Computed values

rev-vdW-DF2 run on NO adsorbed on the Al-terminated Ni2Al3(10-11) surface finished: minimum adsorbate–surface N–Al distance = 1.85 Å, minimum adsorbate–surface O–Al distance = 1.86 Å, N–O bond distance in the adsorbate = 1.54 Å
rev-vdW-DF2 run on CH2N on the (001) face of Al/Cu-terminated η2-CuAl in the b < c < a setting finished: minimum adsorbate–surface N–Al distance = 2.01 Å, C–H bond distance in the adsorbate = 1.10 Å, C–N bond distance in the adsorbate = 1.28 Å